Simulation summary

formula & symmetry & method & result \\
\hline
orthorhombic Ge2 O6 Ti1 Zr1 & Pmm2, No. 25 & PBE & m_e* 0.51 m_0 \\
Sn3MgO4 & P4mm & LDA & formation energy per atom -1.8 eV atom⁻¹ \\